Q: What does GGA-PBE give for a (100)-oriented surface of indium aluminum antimonide In₂AlSb₃ (I4̄m2, #119) (slab thickness = 9.2 Å)?
A: The mean nearest-neighbour distance is 2.779 Å, the height difference between the highest and lowest nuclei in the film is 7.550 Å and the minimum interatomic distance is 2.678 Å.

Task: estimate the LAK result for a (112̄0)-oriented film of AlAs₂B (film thickness ~9 Å, {110}-oriented with respect to the parent cubic axes, Sb in place of the outermost As).
Answer: computed lowest direct bandgap 1.127 eV